Computed values

At the DFT (PBEsol) level, the 180° domain wall on (10-10) in wurtzite CuBr (the zigzag inversion boundary IDB*) (remark: not checked against measurements; the functionals may have ended in unlike forms of the wall; a lower form on the path isn't counted) shows a wall energy of -56.3 mJ/m².
According to HSE06 on r²SCAN+rVV10 geometries, a 180° wall with an (010) wall plane in the polar o-phase (Pca2_1) of Hf0.375Zr0.625O2 (tetragonal component switched, polar layers matched across the boundary, locally orthorhombic Pbca, one sample of random alloy disorder on 168 sites) (remark: not checked against measurements) has a wall energy of -9 mJ/m².
According to DFT (PBEsol), a 180° wall with an (010) wall plane in the polar o-phase (Pca2_1) of HfO2 (wall preserving the tetragonal pattern but offsetting the polar layers by half a cell, Δa/a = +1.5% and Δb/b = 0% at right angles to the polar axis) (remark: not checked against measurements) has a wall energy of 361 mJ/m², an E_b for whole-wall migration by one step, oxygen staying within its cation tetrahedron of 25.5 mJ/m² and a polarization change across the domain wall, O staying in its cation tetrahedron of 102.9 μC/cm².
According to HSE06 on r²SCAN+rVV10 geometries, the (10-10) 180° domain wall in wurtzite Ga0.833La0.167N (inversion domain boundary of zigzag IDB* type, one randomly generated alloy arrangement with 216 sites) (remark: not checked against measurements) has a wall energy of 197 mJ/m² and a mean domain-wall motion barrier (rigid planar wall, one step) of 483 mJ/m².